Simulation summary

At the DFT-r2SCAN level, LiMgPt2 (space group Imm2) shows a formation energy of -0.62 eV/atom.
According to DFT-r2SCAN, SrCaAu2 intermetallic (space group No. 225) has a formation energy of -0.77 eV/atom.
At the DFT-r2SCAN level, Zr5Te4 (zirconium telluride) (space group No. 87) shows a formation energy of -0.96 eV/atom.
According to r2SCAN+D4, YbPt2 intermetallic (space group No. 227) has a formation energy of -1.12 eV/atom.
According to DFT-r2SCAN, RbAgSe (rubidium silver selenide) (space group No. 129) has a formation energy of -0.78 eV/atom.
At the r2SCAN+D4 level, ZrNBr (space group R-3m) shows a formation energy of -1.95 eV/atom.
At the DFT-r2SCAN level, RbNa4PbSb (rubidium sodium lead antimonide) (space group No. 160) shows a formation energy of -0.31 eV/atom.
At the DFT-r2SCAN level, Cs3Sn2Sb2Br (space group No. 69) shows a formation energy of -0.82 eV/atom.
According to r2SCAN+rVV10, LaNi2Ge2 (lanthanum nickel germanide) (space group No. 139) has a formation energy of -0.72 eV/atom.
According to DFT-r2SCAN, PaIr2BeSi (protactinium iridium beryllium silicide) (space group No. 107) has a formation energy of -0.91 eV/atom.
At the DFT-HSE06 level, BaHgAsH (space group No. 160) shows a formation energy of -0.38 eV/atom.
According to r2SCAN+rVV10, BaO (barium oxide) (space group No. 194) has a formation energy of -2.76 eV/atom. As measured, BaO (Fm-3m) has a formation enthalpy of -558 kJ/mol, or -2.89 eV/atom (298 K).
According to DFT-r2SCAN, KNa2(IO3)3 (space group P3c1) has a formation energy of -0.94 eV/atom.
At the r2SCAN+rVV10 level, RbYI3 (rubidium yttrium iodide) (space group No. 194) shows a formation energy of -1.52 eV/atom.
According to DFT-PBEsol, TlWB3O8 (space group No. 1) has a formation energy of -2.17 eV/atom.
According to r2SCAN+D4, BiAuTe (bismuth gold telluride) (space group No. 156) has a formation energy of -0.11 eV/atom.